Compound  Symmetry  Theory  Result
Cd2Si2As3P  C2  r²SCAN  n-type DOS effective mass 0.16 m₀; effective density of states in the conduction band at 300 K 1.6e+18 cm^-3; splitting between the lowest and second-lowest conduction bands 0.09 eV; hole effective mass mp* 0.32 m₀; mdh* 0.35 m₀; effective density of states at the valence band edge at 300 K 5.2e+18 cm^-3
Y2NBr2Cl  C2/m  r²SCAN+rVV10  n-type DOS effective mass 1.3 m₀; effective density of states in the conduction band at 300 K 3.8e+19 cm^-3; splitting between the lowest and second-lowest conduction bands 1.42 eV; hole effective mass mp* 2.8 m₀; mdh* 6.8 m₀; effective density of states at the valence band edge at 300 K 4.5e+20 cm^-3
Co2SrBaO6  P-6m2  r²SCAN+U  n-type DOS effective mass 12 m₀; effective density of states in the conduction band at 300 K 1e+21 cm^-3; gap to the next-higher conduction band in the same spin channel 0.00 eV; energy offset to the CBM of the other spin channel 0.29 eV; hole effective mass mp* 2.8 m₀; mdh* 3.7 m₀
KIF2  R-3m  r²SCAN  n-type DOS effective mass 0.92 m₀; effective density of states in the conduction band at 300 K 2.2e+19 cm^-3; splitting between the lowest and second-lowest conduction bands 3.42 eV; hole effective mass mp* 2.5 m₀; mdh* 5.0 m₀; effective density of states at the valence band edge at 300 K 2.8e+20 cm^-3
CrSrKO4  Pnma  r²SCAN+U  n-type DOS effective mass 3.5 m₀; effective density of states in the conduction band at 300 K 1.6e+20 cm^-3; gap to the next-higher conduction band in the same spin channel 0.00 eV; energy offset to the CBM of the other spin channel 0.86 eV; hole effective mass mp* 3.7 m₀; mdh* 2.6 m₀
SnNiF6  R-3  r²SCAN+U  n-type DOS effective mass 0.60 m₀; effective density of states in the conduction band at 300 K 1.2e+19 cm^-3; gap to the next-higher conduction band in the same spin channel 0.98 eV; mdh* 35 m₀; effective density of states at the valence band edge at 300 K 5.2e+21 cm^-3; energy separation to the next valence band of the same spin 0.00 eV
Cd2OS  Cm  r²SCAN  n-type DOS effective mass 0.11 m₀; effective density of states in the conduction band at 300 K 9.6e+17 cm^-3; splitting between the lowest and second-lowest conduction bands 2.41 eV; hole effective mass mp* 0.89 m₀; mdh* 2.2 m₀; effective density of states at the valence band edge at 300 K 8.4e+19 cm^-3
Y4O4Te3  Amm2  r²SCAN  n-type DOS effective mass 1.3 m₀; effective density of states in the conduction band at 300 K 3.8e+19 cm^-3; splitting between the lowest and second-lowest conduction bands 1.10 eV; hole effective mass mp* 0.44 m₀; mdh* 0.61 m₀; effective density of states at the valence band edge at 300 K 1.2e+19 cm^-3
RaCoOsO6  P312  r²SCAN+U  n-type DOS effective mass 6.3 m₀; effective density of states in the conduction band at 300 K 4e+20 cm^-3; gap to the next-higher conduction band in the same spin channel 0.00 eV; hole effective mass mp* 9.0 m₀; mdh* 8.6 m₀; effective density of states at the valence band edge at 300 K 6.4e+20 cm^-3
GaBiSr3O6  P2_1/c  r²SCAN  n-type DOS effective mass 3.6 m₀; effective density of states in the conduction band at 300 K 1.7e+20 cm^-3; splitting between the lowest and second-lowest conduction bands 0.00 eV; hole effective mass mp* 1.5 m₀; mdh* 2.3 m₀; effective density of states at the valence band edge at 300 K 8.5e+19 cm^-3
TeSe  P212121  r²SCAN+rVV10  n-type DOS effective mass 2.6 m₀; effective density of states in the conduction band at 300 K 1.1e+20 cm^-3; splitting between the lowest and second-lowest conduction bands 0.00 eV; hole effective mass mp* 1.1 m₀; mdh* 2.1 m₀; effective density of states at the valence band edge at 300 K 7.8e+19 cm^-3
ScY5N6  C2/m  r²SCAN  n-type DOS effective mass 0.62 m₀; effective density of states in the conduction band at 300 K 1.2e+19 cm^-3; splitting between the lowest and second-lowest conduction bands 1.42 eV; hole effective mass mp* 0.50 m₀; mdh* 1.1 m₀; effective density of states at the valence band edge at 300 K 3e+19 cm^-3
HfGa2Br4Cl2  C2/m  r²SCAN+rVV10  n-type DOS effective mass 1.2 m₀; effective density of states in the conduction band at 300 K 3.4e+19 cm^-3; splitting between the lowest and second-lowest conduction bands 0.30 eV; hole effective mass mp* 1.3 m₀; mdh* 2.4 m₀; effective density of states at the valence band edge at 300 K 9.1e+19 cm^-3
C7H9Cl3GaN  P-1  r²SCAN+rVV10  n-type DOS effective mass 9.7 m₀; effective density of states in the conduction band at 300 K 7.6e+20 cm^-3; splitting between the lowest and second-lowest conduction bands 0.01 eV; hole effective mass mp* 6.2 m₀; mdh* 8.3 m₀; effective density of states at the valence band edge at 300 K 6e+20 cm^-3
ZrNp3Rb3Se8  R-3m  r²SCAN+rVV10  n-type DOS effective mass 0.36 m₀; effective density of states in the conduction band at 300 K 5.4e+18 cm^-3; gap to the next-higher conduction band in the same spin channel 0.20 eV; energy offset to the CBM of the other spin channel 0.31 eV; hole effective mass mp* 1.2 m₀; mdh* 1.9 m₀
SrCe2ZnN4  Cmcm  r²SCAN  n-type DOS effective mass 12 m₀; effective density of states in the conduction band at 300 K 1.1e+21 cm^-3; splitting between the lowest and second-lowest conduction bands 0.00 eV; hole effective mass mp* 1.6 m₀; mdh* 4.4 m₀; effective density of states at the valence band edge at 300 K 2.3e+20 cm^-3
AlFeAg2O4  P-3m1  r²SCAN+U  n-type DOS effective mass 0.98 m₀; effective density of states in the conduction band at 300 K 2.4e+19 cm^-3; gap to the next-higher conduction band in the same spin channel 0.06 eV; hole effective mass mp* 3.5 m₀; mdh* 8.1 m₀; effective density of states at the valence band edge at 300 K 5.8e+20 cm^-3
SiH2Cl6  C2/c  r²SCAN+rVV10  n-type DOS effective mass 0.76 m₀; effective density of states in the conduction band at 300 K 1.7e+19 cm^-3; splitting between the lowest and second-lowest conduction bands 0.49 eV; hole effective mass mp* 7.7 m₀; mdh* 14 m₀; effective density of states at the valence band edge at 300 K 1.3e+21 cm^-3
MgMn3I8  R-3m  r²SCAN+U+rVV10  n-type DOS effective mass 1.9 m₀; effective density of states in the conduction band at 300 K 6.5e+19 cm^-3; gap to the next-higher conduction band in the same spin channel 0.05 eV; hole effective mass mp* 2.0 m₀; mdh* 6.8 m₀; effective density of states at the valence band edge at 300 K 4.5e+20 cm^-3
MgGaAlO4  P4122  r²SCAN  n-type DOS effective mass 0.36 m₀; effective density of states in the conduction band at 300 K 5.3e+18 cm^-3; splitting between the lowest and second-lowest conduction bands 2.10 eV; hole effective mass mp* 2.5 m₀; mdh* 9.1 m₀; effective density of states at the valence band edge at 300 K 6.9e+20 cm^-3
Pu2URb3S6  C2/m  r²SCAN+rVV10  n-type DOS effective mass 5.2 m₀; effective density of states in the conduction band at 300 K 3e+20 cm^-3; gap to the next-higher conduction band in the same spin channel 0.05 eV; energy offset to the CBM of the other spin channel 0.73 eV; hole effective mass mp* 4.5 m₀; mdh* 7.2 m₀
NaAg2InCl6  R3  r²SCAN+rVV10  n-type DOS effective mass 0.42 m₀; effective density of states in the conduction band at 300 K 6.7e+18 cm^-3; splitting between the lowest and second-lowest conduction bands 1.76 eV; hole effective mass mp* 4.2 m₀; mdh* 8.8 m₀; effective density of states at the valence band edge at 300 K 6.5e+20 cm^-3
Rb2Bi2USe6  C2/m  r²SCAN+rVV10  n-type DOS effective mass 13 m₀; effective density of states in the conduction band at 300 K 1.1e+21 cm^-3; gap to the next-higher conduction band in the same spin channel 0.00 eV; hole effective mass mp* 18 m₀; mdh* 8.9 m₀; effective density of states at the valence band edge at 300 K 6.6e+20 cm^-3
Zn2MgN2  P-3m1  r²SCAN  n-type DOS effective mass 0.11 m₀; effective density of states in the conduction band at 300 K 9.2e+17 cm^-3; splitting between the lowest and second-lowest conduction bands 3.02 eV; hole effective mass mp* 1.1 m₀; mdh* 2.0 m₀; effective density of states at the valence band edge at 300 K 7.1e+19 cm^-3